Crystal  Space group  Functional  E_f [eV/atom]
La₂SnSe₄  I4̄2d, no. 122  r2SCAN  -1.76
SrMn₂H₆  I4₁md, no. 109  r2SCAN  -0.29